[r2SCAN] Rb4FeCrO8 (space group #11): ⁵⁷Fe quadrupole splitting = 0.06 mm/s